At the r²SCAN level, an O atom (bonded to 1 Ga and 2 Zn; 3.41 Å from the defect) at interstitial H (charge +1; as a hydroxyl; nearest metals Zn at 2.3 Å, Ga at 2.5 Å, Zn at 2.6 Å, Ga at 2.7 Å and Zn at 3.4 Å) in InGaZnO4 in the amorphous phase (remark: not checked against measurements; a learned potential made the glass; without the cell's charged background, about 0.2 eV higher per unit of positive charge; with the core hole its sign may differ) shows a ΔE_B(O 1s, initial state) with respect to the pristine-film O average of -0.28 eV and a change in the atom's initial-state O 1s binding energy on introducing the defect of 0.06 eV.